* clean Si(001)-2x1 surface whose first and second atomic layers are Ge, neutral Sb atom on Si's site, 2.36 nm² simulation cell: RPBE//r2SCAN+rVV10 (remark: r2SCAN+rVV10 missed its lab check; includes a rearrangement of the surface; may include the trapping of the dopant's carrier) segregation energy from the ninth atomic layer to the third atomic layer (under a dimer row) (negative if favourable) -0.51 eV